orthorhombic RhTa₂Ti₃ (Cmmm) by r2SCAN → partial DOS of Ti 3d states at EF per eV and Ti atom 1.06, partial DOS of Ta 5d states at EF per eV and Ta atom 1.01, partial DOS of Rh 4d states at EF per eV and Rh atom 0.25
orthorhombic In₃SiSr₄ (Pmm2) by r2SCAN → partial DOS of Sr 4d states at EF per eV and Sr atom 0.21, partial DOS of In 5s states at EF per eV and In atom 0.010, partial DOS of In 5p states at EF per eV and In atom 0.35, partial DOS of Si 3p states at EF per eV and Si atom 0.16
SrPd2In3 (C2/m) by r2SCAN → partial DOS of Sr 4d states at EF per eV and Sr atom 0.39, partial DOS of Pd 4d states at EF per eV and Pd atom 0.19, partial DOS of In 5s states at EF per eV and In atom 0.055, partial DOS of In 5p states at EF per eV and In atom 0.45
rhombohedral MgTe₈Tl₄U₃ (R-3m) by r2SCAN+rVV10 → partial DOS of Tl 6s states at EF per eV and Tl atom 0.001, partial DOS of Tl 6p states at EF per eV and Tl atom 0.022, partial DOS of U 6d states at EF per eV and U atom 0.12, partial DOS of U 5f states at EF per eV and U atom 0.70, partial DOS of Te 5s states at EF per eV and Te atom 0.002, partial DOS of Te 5p states at EF per eV and Te atom 0.064
hexagonal AgPd₅Y₃ (P6₃/mcm) by r2SCAN → partial DOS of Y 4d states at EF per eV and Y atom 0.59, partial DOS of Pd 4d states at EF per eV and Pd atom 0.14, partial DOS of Ag 4d states at EF per eV and Ag atom 0.077
orthorhombic C₂CoGd (Amm2) by r2SCAN → partial DOS of Gd 5d states at EF per eV and Gd atom 0.23, partial DOS of Gd 4f states at EF per eV and Gd atom 0.023, partial DOS of Co 3d states at EF per eV and Co atom 0.72, partial DOS of C 2p states at EF per eV and C atom 0.12
Mg5Ag4Sn (P4/mmm) by r2SCAN → partial DOS of Ag 4d states at EF per eV and Ag atom 0.024, partial DOS of Sn 5s states at EF per eV and Sn atom 0.072, partial DOS of Sn 5p states at EF per eV and Sn atom 0.37
orthorhombic SnSr (Pnma) by r2SCAN → partial DOS of Sr 4d states at EF per eV and Sr atom 0.35, partial DOS of Sn 5s states at EF per eV and Sn atom 0.023, partial DOS of Sn 5p states at EF per eV and Sn atom 0.20
orthorhombic CuTaTe₃ (Pnma) by r2SCAN+rVV10 → partial DOS of Cu 3d states at EF per eV and Cu atom 0.036, partial DOS of Ta 5d states at EF per eV and Ta atom 0.28, partial DOS of Te 5s states at EF per eV and Te atom 0.003, partial DOS of Te 5p states at EF per eV and Te atom 0.10
tetragonal Mg₃Pt₄Ta (P4/mmm) by r2SCAN → partial DOS of Ta 5d states at EF per eV and Ta atom 0.95, partial DOS of Pt 5d states at EF per eV and Pt atom 0.20
cubic AgBa₂Sn (Fm-3m) by r2SCAN → partial DOS of Ba 5d states at EF per eV and Ba atom 0.53, partial DOS of Ag 4d states at EF per eV and Ag atom 0.047, partial DOS of Sn 5s states at EF per eV and Sn atom 0.017, partial DOS of Sn 5p states at EF per eV and Sn atom 2.03
tetragonal Al₂Pt₉Ta (P4/mmm) by r2SCAN → partial DOS of Ta 5d states at EF per eV and Ta atom 0.11, partial DOS of Pt 5d states at EF per eV and Pt atom 0.45, partial DOS of Al 3p states at EF per eV and Al atom 0.11